Computed values

Task: estimate the PBEsol result for ZrZn$_{7}$ in No. 225 (remark: without LO-TO splitting).
Answer: highest zone-center phonon 241 cm-1